First-principles data

| compound | space group | system | theory | remark | result |
|---|---|---|---|---|---|
| ordered Li₂TlAlSe₁.₅S₂.₅ | P1 | - | B1WC | doubtful: it includes the strain energy of another functional's geometry | Li₂TlAlSe₄–Li₂TlAlS₄ mixing energy (I4̄ endmembers as reference) 3.053 meV/atom |
| cubic Laves phase Cr₂Nb | - | Pb_Nb center, 1 out of 8 | HSE06 hybrid DFT | - | substitutional energy 1.21 eV |